LAK on r²SCAN geometries run on amorphous InGaO_x (In/Ga = 3/1), In atom (bonded to 6 O at 2.15 to 2.24 Å), defect-free quenched configuration #6 (remark: such values missed their lab check, which had only other elements; a learned potential made the glass) finished: ¹¹⁵In quadrupolar coupling constant C_Q = 134 MHz